When a Si(Rh)^{×} center (5-fold site) in SrRh6Ge3Si (No. 187) (33-atom simulation cell) is calculated with PBEsol, the density of states N(E) averaged over approximately E_F ± 0.4 eV is 0.398 states/eV per atom.